DFT results

- wurtzite zinc(II) selenide (P6$_3$mc, #186), +3% uniaxial deformation along [1$\bar{1}$00], cell otherwise fixed: PET-MAD-S 1.6 (machine-learned potential) energy relative to the unstrained cell 6.218 meV/atom, uniaxial stress, positive in tension 2.863 GPa
- InGaAl2N4 (No. 160), -3.6% biaxial strain in the (0001) plane: r²SCAN energy relative to the unstrained cell 43.16 meV/atom, mean in-plane stress, positive in tension -16.80 GPa
- 3R-tungsten disulphide (R3m, #160), (0001) plane strained biaxially by -2.4%: GFN1-xTB (tight binding) (remark: doubtful: it relaxed to a cell whose proportions differ from the given one's by over 8%) energy relative to the unstrained cell 15.43 meV/atom, mean in-plane stress, positive in tension -6.348 GPa
- rutile stannic oxide (P4$_2$/mnm, #136), uniaxial [100] strain of +1.2%: PET-OMat-S+D3(BJ) (machine-learned potential) energy relative to the unstrained cell 0.392 meV/atom, uniaxial stress, positive in tension 1.229 GPa
- Ga$_4$In$_2$PSb$_5$ (P3m1, #156), (11$\bar{2}$0) plane strained biaxially by -2.4%: PBEsol energy relative to the unstrained cell 10.56 meV/atom, mean in-plane stress, positive in tension -2.493 GPa
- magnesium cadmium mercury sulfide (MgCd$_2$HgS$_4$) (I$\bar{4}$2m, #121), (001) plane strained biaxially by +0.5%: PBEsol energy relative to the unstrained cell 0.175 meV/atom, mean in-plane stress, positive in tension 0.231 GPa
- 2H-molybdenum ditelluride, uniaxial [11$\bar{2}$0] strain of -1%: r²SCAN+rVV10 energy relative to the unstrained cell 1.048 meV/atom, uniaxial stress, positive in tension -1.225 GPa
- NiCu$_2$In$_4$ intermetallic (R$\bar{3}$m, #166), (0001) plane strained biaxially by +2%: PET-MAD-S 1.6 (machine-learned potential) energy relative to the unstrained cell 4.353 meV/atom, mean in-plane stress, positive in tension 1.832 GPa
- titanium tin sulfide (TiSnS$_4$) (P3m1, #156), (0001) plane strained biaxially by -1%: PET-OMat-S+D3(BJ) (machine-learned potential) energy relative to the unstrained cell 2.115 meV/atom, mean in-plane stress, positive in tension -1.661 GPa
- AgCuCdSnSeS$_3$ (P1, #1), (010) plane strained biaxially by -1.5%: r²SCAN+D3(BJ)-ATM energy relative to the unstrained cell 2.321 meV/atom, mean in-plane stress, positive in tension -1.063 GPa
- LiIrSe2 (R-3m), +3% biaxial strain in the (11-20) plane: WC energy relative to the unstrained cell 10.42 meV/atom, mean in-plane stress, positive in tension 3.052 GPa
- Li5HF4 (R-3m), +3% biaxial strain in the (0001) plane: r²SCAN energy relative to the unstrained cell 7.087 meV/atom, mean in-plane stress, positive in tension 4.481 GPa
- GaAlB$_2$N$_4$ (R3m, #160), biaxially strained by +2% in the (0001) plane, cell otherwise fixed: PET-MAD-S 1.6 (machine-learned potential) energy relative to the unstrained cell 12.26 meV/atom, mean in-plane stress, positive in tension 11.22 GPa
- tin silicide (SnSi$_3$) (P$\bar{4}$m2, #115), uniaxial [100] strain of -1.5%: r²SCAN energy relative to the unstrained cell 2.285 meV/atom, uniaxial stress, positive in tension -2.118 GPa
- Y2H2SeS3 (Pm), +1.5% uniaxial strain along [010]: optB88-vdW energy relative to the unstrained cell 1.087 meV/atom, uniaxial stress, positive in tension 1.061 GPa
- MgCd$_3$S$_3$Se (P3m1, #156), (0001) plane strained biaxially by -2.4%: PBEsol energy relative to the unstrained cell 8.258 meV/atom, mean in-plane stress, positive in tension -2.228 GPa